First-principles data

- Sb substituting for Si at the coincidence interface of B20 CoSi(001) with Ta-terminated WC-type TaN(0001), 1.54 nm² of interface per solute atom, surface cell ratio 8:21, relative rotation 0°, residual TaN strain -0.5% / -1.5%: r²SCAN (remark: not checked against measurements; an idealized interface, with no sites tried inside the TaN; the host has moments that may be an artifact; the interface was relaxed in a higher electronic state; the conductor would break within itself first) ΔE_seg (substitutional site in bulk CoSi → TaN fracture surface, < 0 if bound) -3.06 eV
- C substituting for Si at the B20 CoSi(001)/Ti-terminated TiN(111) coincidence interface, 1.15 nm² of interface per solute atom, surface cell ratio 6:15, relative rotation 0°, residual TiN strain 1.5% / -2.4%: r²SCAN (remark: not checked against measurements; an idealized interface, with no sites tried inside the TiN; may not be fully relaxed; the host has moments that may be an artifact; the interface was relaxed in a higher electronic state; the conductor would break within itself first) ΔE_seg (substitutional site in bulk CoSi → TiN fracture surface, < 0 if bound) -1.84 eV